Calculated properties

CuBiO2 (P21/m, monoclinic)
functional: PBEsol
relative total energy (Pma2 phase taken as zero): -193.2 meV atom⁻¹